Calculated properties

Crystal	Space group	Theory	N(E) within ~0.4 eV of E_F [states/eV per atom]	Spin polarization near E_F [%]	G_H [GPa]	Hill-averaged Young's modulus [GPa]	Single-crystal elastic constant C11 [GPa]	Single-crystal elastic constant C12 [GPa]
Mn2Fe3Ge	P63/mmc	DFT (PBEsol)	1.002	36.46	86.90	224.9	310.1	99.70